Calculated properties

Compound & Space group & Theory & Result \\
\hline
Ba2CoF6 & Cmce & r²SCAN+U & mean atomic volume 16.8 Å³/atom \\
MnPt2Au & I4/mmm & DFT-r2SCAN & reflectance at 450 nm 66 %; reflectance at 550 nm 65 %; reflectance at 633 nm 59 %; reflectance at 650 nm 59 % \\